DFT results

| Formula | Symmetry | Case | Functional | Result |
|---|---|---|---|---|
| Ta7Mo | Im-3m, no. 229 | neutral point defect v_Ta (next to 2 Mo and 6 Ta), 32-atom host supercell | mBEEF | density of states within about 0.4 eV of the Fermi level 1.076 states/eV per atom |
| PuIn3 | Pm-3m, no. 221 | neutral point defect v_In, 32-atom host supercell | DFT-r2SCAN | density of states within about 0.4 eV of the Fermi level 0.975 states/eV per atom; net spin moment of the cell 0.000 μB; largest spin moment on one atom 5.429 μB |
| TiRu2NiAl2 | P4mm | - | DFT-PBEsol | density of states within about 0.4 eV of the Fermi level 0.434 states/eV per atom |
| Ir2Ga | P2/m, no. 10 | neutral point defect H_i, 24-atom host supercell | SOGGA | density of states within about 0.4 eV of the Fermi level 0.527 states/eV per atom |